AuB [I4/mmm] by DFT (r2SCAN) => volume 14.4 Å³/atom